[PBE0-D3(BJ) on r²SCAN+rVV10 geometries] SiO₂ in the amorphous state, one N2 molecule, at the bottleneck of one simulation cell, within a ring of 9 Si and 9 O, centered 2.23 Å from the nearest atom of the unperturbed glass, shortest contact N···O 2.60 Å (remark: not checked against measurements; a learned potential made the glass): bottleneck energy of the easiest permeation path through the glass, relative to the permeant in vacuum = 0.91 eV, percolation barrier for diffusion through the glass, measured from the deepest site = 1.23 eV